First-principles data

NbMoSe4 (space group P-3m1), +0.75% uniaxial strain along [11-20]
functional: HSE06+D3(BJ)
density of states within about 0.4 eV of the Fermi level: 0.297 states/eV per atom

SrCd₆ZnAg₃ intermetallic (space group Amm2), under 6 GPa
functional: DFT-HSE06
density of states within about 0.4 eV of the Fermi level: 0.337 states/eV per atom

Nb₁₆CuPt intermetallic (space group Cmmm), (010) biaxial strain, ε = +0.8%
functional: DFT-r2SCAN
density of states within about 0.4 eV of the Fermi level: 0.949 states/eV per atom
energy relative to the unstrained cell: 1.439 meV/atom
mean in-plane stress, positive in tension: 1.574 GPa

CoNi₇Si₂Ge₂ (space group Pm)
functional: TM
density of states within about 0.4 eV of the Fermi level: 0.462 states/eV per atom

Hf2ZrV3N6 (space group P-62m)
functional: DFT-PBEsol
density of states within about 0.4 eV of the Fermi level: 0.509 states/eV per atom

Al₃SbAs₂ (space group P-3m1), P-3m1 chemical order, 17% hetero-pairs
functional: TPSS
density of states within about 0.4 eV of the Fermi level: 0.314 states/eV per atom

MgNiO2 (space group P4/mmm)
functional: DFT-PBEsol
density of states within about 0.4 eV of the Fermi level: 0.439 states/eV per atom
spin polarisation near the Fermi level: -6.67 %
largest spin moment on one atom: 0.209 μB

ScRhGa intermetallic (space group Pnma), lattice parameters set to ScRhSi values
functional: v2-sregTM
density of states within about 0.4 eV of the Fermi level: 0.628 states/eV per atom

Ti₂Co₃NiAl₁₀ intermetallic (space group Amm2), uniaxial strain ε = +0.8% along [010]
functional: DFT-r2SCAN
density of states within about 0.4 eV of the Fermi level: 0.424 states/eV per atom
energy relative to the unstrained cell: 0.739 meV/atom
uniaxial stress, positive in tension: 2.023 GPa

Pd3Fe7 (space group C2/m), no spin
functional: DFT-r2SCAN
density of states within about 0.4 eV of the Fermi level: 1.747 states/eV per atom
energy relative to the ferromagnetic start: 1129 meV per Fe atom

tantalum cobalt selenide (TaCoSe₅) (space group Cmcm), uniaxial strain ε = +1.5% along [100]
functional: r2SCAN+rVV10
density of states within about 0.4 eV of the Fermi level: 0.589 states/eV per atom
energy relative to the unstrained cell: 1.629 meV/atom
uniaxial stress, positive in tension: 1.716 GPa

calcium silver gold phosphide (Ca₂Ag₇AuP₄) (space group Pm), (001) biaxial strain, ε = +1.2%
functional: mBEEF
density of states within about 0.4 eV of the Fermi level: 0.147 states/eV per atom

Zr₃Ni₄Si₃Ge (space group Imm2)
functional: AM05
density of states within about 0.4 eV of the Fermi level: 0.414 states/eV per atom

ZrMn6GaPb5 (space group P-6m2)
functional: optPBE-vdW
remark: not the ground state
density of states within about 0.4 eV of the Fermi level: 0.717 states/eV per atom
spin polarisation near the Fermi level: -13.48 %
largest spin moment on one atom: 2.542 μB

titanium tantalum vanadium sulfide (TiTa₂VS₈) (space group P2/m)
functional: r2SCAN+rVV10
density of states within about 0.4 eV of the Fermi level: 0.412 states/eV per atom
spin polarisation near the Fermi level: 32.30 %
largest spin moment on one atom: 1.585 μB

InBSbAs (space group Pmm2)
functional: TASK
density of states within about 0.4 eV of the Fermi level: 0.108 states/eV per atom

vanadium phosphide (V₂P) (space group Pnma)
functional: DFT-HSE06
density of states within about 0.4 eV of the Fermi level: 0.526 states/eV per atom

TiAu4 (space group Pnma), -0.75% biaxial strain in the (001) plane
functional: DFT-PBEsol
density of states within about 0.4 eV of the Fermi level: 0.435 states/eV per atom
energy relative to the unstrained cell: 1.675 meV/atom
mean in-plane stress, positive in tension: -2.126 GPa

VPtAl (space group P63/mmc), no spin
functional: DFT (LDA)
density of states within about 0.4 eV of the Fermi level: 1.042 states/eV per atom
energy relative to the ferromagnetic start: -0.02 meV per V atom

TiCo6Ge6 (space group P6/mmm)
functional: DFT-HSE06
density of states within about 0.4 eV of the Fermi level: 0.294 states/eV per atom

gold copper aluminum telluride (Au₂CuAlTe₄) (space group Aem2), under 0.5 GPa
functional: DFT-r2SCAN
density of states within about 0.4 eV of the Fermi level: 0.515 states/eV per atom

La4Ge2SSe (space group Imma), Imma order with 62% unlike pairs
functional: DFT-r2SCAN
remark: doubtful
density of states within about 0.4 eV of the Fermi level: 0.330 states/eV per atom

HfTiIr4Zn2 (space group I-4m2)
functional: DFT-PBEsol
density of states within about 0.4 eV of the Fermi level: 0.369 states/eV per atom
energy relative to the P4/mmm order with 100% unlike pairs: 74.59 meV/atom

Bi2Ge2Se7 (space group C2/m)
functional: DFT (LDA)
remark: doubtful: it relaxed to a cell whose proportions differ from the given one's by over 8%
density of states within about 0.4 eV of the Fermi level: 0.447 states/eV per atom

molybdenum copper sulfide (MoCu₃S₄) (space group P-42m)
functional: DFT-HSE06
density of states within about 0.4 eV of the Fermi level: 0.252 states/eV per atom

Nb₃W₆Mo₂ intermetallic (space group C2/m), lattice parameters set to V₃W₆Mo₂ values
functional: DFT-HSE06
density of states within about 0.4 eV of the Fermi level: 0.336 states/eV per atom

VCo₃ intermetallic (space group P6₃/mmc)
functional: DFT (LDA)
density of states within about 0.4 eV of the Fermi level: 1.070 states/eV per atom

lead oxide (PbO₂) (space group Pnma), uniaxial strain ε = +1% along [010]
functional: DFT-r2SCAN
remark: doubtful: the average over energy may be far from the value at the Fermi level itself, and can even change the other way
density of states within about 0.4 eV of the Fermi level: 0.544 states/eV per atom

Ca2PdIrIn (space group Pmmn), Pmmn order with 0% unlike pairs
functional: BEEF-vdW
remark: doubtful: the average over energy may be far from the value at the Fermi level itself, and can even change the other way
density of states within about 0.4 eV of the Fermi level: 0.481 states/eV per atom

ZrSn3Te8 (space group Cm)
functional: rev-vdW-DF2
density of states within about 0.4 eV of the Fermi level: 0.593 states/eV per atom

barium titanium ruthenium oxide (Ba₄TiRuO₈) (space group Cmmm), lattice parameters set to Sr₄TiRuO₈ values
functional: r2SCAN-L
density of states within about 0.4 eV of the Fermi level: 0.216 states/eV per atom
spin polarisation near the Fermi level: -96.17 %
largest spin moment on one atom: 1.326 μB

Mn4Ru2Pd2CoNi3 (space group I4mm)
functional: DFT-r2SCAN
density of states within about 0.4 eV of the Fermi level: 0.674 states/eV per atom
spin polarisation near the Fermi level: 11.66 %
largest spin moment on one atom: 3.835 μB